Calculated properties

When tetragonal Cs<sub>3</sub>Au<sub>2</sub>I (P4/mmm) is calculated with DFT (PBEsol), the bulk modulus is 14 GPa.
We ran DFT (PBEsol) on the Zn<sub>Li</sub> defect (site 2 of 2) in wurtz-kesterite Li<sub>2</sub>CoSnS<sub>4</sub> (1 in 8) and found that its theoretical energy of the lowest unoccupied state relative to the highest occupied state is 0.000 eV.
We ran HSE06 hybrid DFT on the Rb<sub>Cs</sub> defect in tetragonal Cs<sub>2</sub>CuAuBr<sub>6</sub> (I4/mmm) (1 in 8) and found that its theoretical widest band gap in the vicinity of the Fermi level is 2.093 eV and its theoretical energy of the lowest unoccupied state relative to the highest occupied state is 1.510 eV.
We ran r2SCAN+SOC on monoclinic AuZn<sub>5</sub>(001) (P2<sub>1</sub>/m) (11.3 Å film) (remark: doubtful: it includes the strain energy of another functional's geometry) and found that its γ<sub>surf</sub> is 0.93 J/m².
When BiSbSeTe2 (R-3m) is calculated with rVV10, the bulk modulus is 35 GPa.
When monoclinic Ga<sub>2</sub>AlAs<sub>3</sub>(100) (C2) (12.0 Å film) is calculated with r2SCAN meta-GGA, the electron affinity (EA) is 4.01 eV.
When the Se<sub>W</sub> defect in wolframite-type magnesium tungsten oxide (P2/c) (1 in 8) is calculated with DFT (PBEsol), the theoretical widest band gap in the vicinity of the Fermi level is 2.452 eV and the theoretical energy of the lowest unoccupied state relative to the highest occupied state is 2.452 eV. In experiments on undoped MgWO4 (wolframite, P2/c), the band gap is 4.06 eV (direct, optical absorption).
When LaFeF6 (Fm-3m) is calculated with EV93, the largest atomic spin magnetic moment is 4.228 μ_B.